Computed values

[LC-ωPBE-D3(BJ)/SMD//B3LYP-D4 with no outer waters and a literature proton hydration energy] aqueous half-reaction [Fe(CN)3(H2O)3] + e⁻ ⇌ [Fe(CN)3(H2O)3]⁻, ligand, in any protonation state: cyanide (remark: the same calculation in ωB97M-V/SMD missed its lab check; the method's mean absolute error on like measurements is 0.44 V; a species may have a lower form): E°_red (vs. SHE) = 0.48 V
[LC-ωPBE-D3(BJ)/SMD//B3LYP-D4 with no outer waters and a literature proton hydration energy] aqueous half-reaction [CrF3(H2O)3] + e⁻ ⇌ [CrF3(H2O)]⁻ + 2 H2O (remark: the same calculation in ωB97M-V/SMD missed its lab check; the method's mean absolute error on like measurements is 0.44 V; a structure keeps a stray imaginary mode): E°_red (vs. SHE) = -0.62 V
[ωB97M-V/SMD//B3LYP-D4 with 12 explicit outer waters] aqueous half-reaction [RuF6]²⁻ + e⁻ ⇌ [RuF6]³⁻ (remark: the method's mean absolute error on like measurements is 0.19 V): E°_red (vs. SHE) = 0.67 V
[ωB97M-V/SMD//B3LYP-D4 with no outer waters and a literature proton hydration energy] aqueous half-reaction [Ru(HO2)2(H2O)4]²⁺ + e⁻ ⇌ [Ru(HO2)2(H2O)4]⁺, ligand, in any protonation state: peroxide (remark: this method missed its lab check; the method's mean absolute error on like measurements is 0.49 V): E°_red (vs. SHE) = 1.55 V
[PBE0-D3(BJ)/SMD//B3LYP-D4 with 12 explicit outer waters] the aqueous half-reaction [MoO2Cl2(OH)]²⁻ + H2O + H⁺ + e⁻ ⇌ [MoCl2(OH)4]²⁻ (remark: the method's mean absolute error on like measurements is 0.19 V): E°_red (vs. SHE) = -0.07 V
[ωB97M-V/SMD//B3LYP-D4 with 12 explicit outer waters] aqueous half-reaction [RuO2F2(H2O)2] + 2 e⁻ ⇌ [RuF2(OH)4]²⁻ (remark: the method's mean absolute error on like measurements is 0.19 V): E°_red (vs. SHE) = 1.21 V
[LC-ωPBE-D3(BJ)/SMD//B3LYP-D4 with no outer waters and a literature proton hydration energy] the aqueous half-reaction [Ru(C3H4N2)(H2O)5]³⁺ + e⁻ ⇌ [Ru(C3H4N2)(H2O)5]²⁺, ligand, in any protonation state: pyrazole (remark: the same calculation in ωB97M-V/SMD missed its lab check; the method's mean absolute error on like measurements is 0.44 V): E°_red (vs. SHE) = 0.74 V
[PBE0-D3(BJ)/SMD//B3LYP-D4 with no outer waters and a literature proton hydration energy] the aqueous half-reaction [Ir(NH3)2(H2O)4]⁴⁺ + e⁻ ⇌ [Ir(NH3)2(H2O)4]³⁺ (remark: the same calculation in ωB97M-V/SMD missed its lab check; the method's mean absolute error on like measurements is 0.38 V): E°_red (vs. SHE) = 2.93 V
[ωB97M-V/SMD//B3LYP-D4 with no outer waters] the aqueous half-reaction [PtCl3(OH)3]²⁻ + 2 H⁺ + 2 e⁻ ⇌ [PtCl3(OH)]²⁻ + 2 H2O (remark: this method missed its lab check; the method's mean absolute error on like measurements is 0.49 V): E°_red (vs. SHE) = 1.16 V
[r2SCAN-D4/SMD//B3LYP-D4 with no outer waters and a literature proton hydration energy] the aqueous half-reaction [MoOF5(OH)]²⁻ + e⁻ ⇌ [MoOF5(OH)]³⁻ (remark: the same calculation in ωB97M-V/SMD missed its lab check; the method's mean absolute error on like measurements is 0.26 V): E°_red (vs. SHE) = -1.49 V
[r2SCAN-D4/SMD//B3LYP-D4 with 12 explicit outer waters] aqueous half-reaction [MoF2(OH)3(H2O)]⁻ + H⁺ + e⁻ ⇌ [MoF2(OH)2(H2O)2]⁻ (remark: the method's mean absolute error on like measurements is 0.30 V): E°_red (vs. SHE) = -0.33 V
[LC-ωPBE-D3(BJ)/SMD//B3LYP-D4 with no outer waters and a literature proton hydration energy] redox pair [FeF2(H2O)4]⁺/[FeF2(H2O)4]⁰ (aqueous, n = 1) (remark: the same calculation in ωB97M-V/SMD missed its lab check; the method's mean absolute error on like measurements is 0.44 V): E°_red (vs. SHE) = 0.77 V
[ωB97M-V/SMD//B3LYP-D4 with no outer waters and a literature proton hydration energy] redox pair [Co(SO4)(H2O)5]⁺/[Co(SO4)(H2O)5]⁰ (aqueous, n = 1), ligand, in any protonation state: sulfate (remark: this method missed its lab check; the method's mean absolute error on like measurements is 0.49 V): E°_red (vs. SHE) = 2.34 V
[PBE0-D3(BJ)/SMD//B3LYP-D4 with 12 explicit outer waters] aqueous half-reaction [Ir(OH)2(H2O)4]²⁺ + H⁺ + e⁻ ⇌ [Ir(OH)(H2O)5]²⁺ (remark: the method's mean absolute error on like measurements is 0.19 V): E°_red (vs. SHE) = 1.04 V
[r2SCAN-D4/SMD//B3LYP-D4 with no outer waters] cathodic reaction of [SnF(OH)4(H2O)]⁻ with 2 H⁺ and 2 e⁻ to give [SnF(OH)2]⁻ and 3 H2O in aqueous media (remark: the same calculation in ωB97M-V/SMD missed its lab check; the method's mean absolute error on like measurements is 0.26 V): E°_red (vs. SHE) = 0.17 V
[ωB97M-V/SMD//B3LYP-D4 with 12 explicit outer waters] aqueous half-reaction [Ir(OH)6]²⁻ + H⁺ + e⁻ ⇌ [Ir(OH)5(H2O)]²⁻ (remark: the method's mean absolute error on like measurements is 0.19 V): E°_red (vs. SHE) = 0.65 V
[PBE0-D3(BJ)/SMD//B3LYP-D4 with 12 explicit outer waters] aqueous half-reaction [CrO3Cl]⁻ + 2 H2O + 3 H⁺ + 3 e⁻ ⇌ [CrCl(OH)3(H2O)2]⁻ (remark: the method's mean absolute error on like measurements is 0.19 V): E°_red (vs. SHE) = 1.32 V
[ωB97M-V/SMD//B3LYP-D4 with no outer waters and a literature proton hydration energy] aqueous half-reaction [Co(OH)3(H2O)3] + e⁻ ⇌ [Co(OH)3(H2O)]⁻ + 2 H2O (remark: this method missed its lab check; the method's mean absolute error on like measurements is 0.49 V): E°_red (vs. SHE) = 1.07 V
[PBE0-D3(BJ)/SMD//B3LYP-D4 with no outer waters] aqueous half-reaction [Ru(OH)3(H2O)3] + H⁺ + e⁻ ⇌ [Ru(OH)2(H2O)4] (remark: the same calculation in ωB97M-V/SMD missed its lab check; the method's mean absolute error on like measurements is 0.38 V): E°_red (vs. SHE) = -0.49 V
[PBE0-D3(BJ)/SMD//B3LYP-D4 with 12 explicit outer waters] aqueous half-reaction [RuO2F(OH)(H2O)] + H2O + 2 e⁻ ⇌ [RuF(OH)5]²⁻ (remark: the method's mean absolute error on like measurements is 0.19 V; a species may have a lower form): E°_red (vs. SHE) = 0.83 V
[PBE0-D3(BJ)/SMD//B3LYP-D4 with no outer waters] aqueous half-reaction [Te(OH)6] + 2 H⁺ + 2 e⁻ ⇌ [TeO(OH)2(H2O)] + 2 H2O (remark: the same calculation in ωB97M-V/SMD missed its lab check; the method's mean absolute error on like measurements is 0.38 V): E°_red (vs. SHE) = 1.01 V
[PBE0-D3(BJ)/SMD//B3LYP-D4 with 12 explicit outer waters] redox pair [VF2(H2O)4]⁺/[VF2(H2O)4]⁰ (aqueous, n = 1) (remark: the method's mean absolute error on like measurements is 0.19 V): E°_red (vs. SHE) = -0.56 V
[PBE0-D3(BJ)/SMD//B3LYP-D4 with 12 explicit outer waters] aqueous half-reaction [MoCl3(OH)(H2O)2] + H⁺ + e⁻ ⇌ [MoCl3(H2O)3] (remark: the method's mean absolute error on like measurements is 0.19 V): E°_red (vs. SHE) = 0.38 V
[ωB97M-V/C-PCM//B3LYP-D4 with no outer waters] aqueous half-reaction [MoOF4(OH)]²⁻ + H⁺ + e⁻ ⇌ [MoF4(OH)2]²⁻ (remark: the same calculation in ωB97M-V/SMD missed its lab check): E°_red (vs. SHE) = -0.22 V